DFT results

Calculations on Mo(C6H6)2* → Mo(cyclo[CCHCHCHCHCH])(C6H6)* + H* on Mo(321) with 10.8 NH per nm² adsorbed beforehand (slab cell with a surface area of 1.67 nm²) with harmonic transition-state theory on RPBE//rev-vdW-DF2 (remark: may be too fast, as any rise to the separated fragments isn't counted) yield a log10 of the reaction probability per collision from the gas (300 °C, if the layer doesn't block it) of -15.9.